Formula, Symmetry, Method, Result
Sr3Zn2In9, "Immm, No. 71", DFT (r2SCAN), field gradient Vzz (Zn) 1.77 ×10²¹ V/m²; field gradient's asymmetry (Zn) 0.03; quadrupole coupling size (Zn) 5.22 MHz; highest NQR line (Zn) 1.57 MHz
Mg8Ir2Zn, "C2/m, No. 12", DFT (r2SCAN), elastic constant (C46) 4.7 GPa
C7H9N2O4P, "P-1, No. 2", r2SCAN+rVV10, field gradient Vzz (P) -3.43 ×10²¹ V/m²; field gradient's asymmetry (P) 0.70
CsNiScS3, P21/m, r2SCAN+rVV10, mean Bader charge (Cs) 0.81 e; mean Bader charge (Ni) 0.63 e; mean Bader charge (Sc) 1.86 e; mean Bader charge (S) -1.10 e
LaAgAuSn, "F-43m, No. 216", DFT (r2SCAN), unscreened plasma energy of free electrons 5.65 eV; lowest plasmon 12.46 eV; plasmonic quality −ε1/ε2 at 633 nm 1.0; sunlight absorbed by an opaque piece 35 %; daylight through a 10 nm film 38 %; mean interband ε2 from 800 to 2500 nm 35
Cs2SrU2S7, "I4/mmm, No. 139", r2SCAN+rVV10, volume 30.7 Å³/atom
ScAg2Ga, "F-43m, No. 216", DFT (r2SCAN), states at the Fermi level 0.43 per eV per atom
MnNiRuGa, "F-43m, No. 216", DFT (r2SCAN), magnetisation 0.94 T; spin polarisation at Fermi level 63 %